First-principles data

Calculations on the B-type pentoxide-structured Nb2O5(110)–Bi(0001) interface with r2SCAN+rVV10 (remark: this method failed a lab check: a work of adhesion's change between two substrates) yield an ideal work of separation of 0.37 J/m^2, a W_adh (upper limit 2 × metal surface energy) of 0.37 J/m^2 and a Young–Dupré contact angle of 79 °.
With r2SCAN+rVV10 with HSE06 band edges, we obtain for the IrO2(101)/BeO(10-10) interface (remark: this method failed a lab check: a barrier's change between two metals on one substrate) a Schottky barrier height for electrons of 6.57 eV and a Schottky barrier height for holes of 3.02 eV.
With r2SCAN+rVV10, we obtain for Ni(111) on ZrSiO4(101) (zircon structure) (remark: this method failed a lab check: a work of adhesion's change between two substrates) an ideal work of separation of 1.46 J/m^2, a W_adh (upper limit 2 × metal surface energy) of 1.46 J/m^2 and a Young–Dupré contact angle of 114 °.
With r2SCAN+rVV10, we obtain for the lithium niobate-structured LiTaO3(10−10)–Ga(010) interface a metal–substrate distance of 1.25 angstrom.
Calculations on the PdHg(101)/PtP2(100) interface with r2SCAN+rVV10 with HSE06 band edges (remark: this method failed a lab check: a barrier's change between two metals on one substrate) yield a Schottky barrier height for electrons of 0.97 eV and a Schottky barrier height for holes of 0.79 eV.
Calculations on the TmAu(110)/Hf2Si(211) interface with r2SCAN+rVV10 yield an ideal work of separation of 2.80 J/m^2, a minimum interfacial distance of 2.59 angstrom and a contact potential difference Φ(TmAu) − Φ(Hf2Si) of -0.69 eV.
With dielectric-dependent PBE0, we obtain for a-Zr0.8La0.2O1.63N0.18 deposited on GaN (remark: a learned potential made the glass) a calculated forbidden gap width of the dielectric of 4.618 eV.
Calculations on Mg2Au/AlN(000-1) with r2SCAN with HSE06 band edges (remark: this method failed its lab check) yield a Schottky barrier height for electrons of 2.19 eV and a Schottky barrier height for holes of 3.42 eV.